Computed values

KLaBr4 (space group P4/mmm, tetragonal) | GGA-PBEsol | incompressibility 26 GPa
ordered Zr0.5Ti1.5B (space group P-1, triclinic) | PET-OMat-S (machine-learned potential) | incompressibility 135 GPa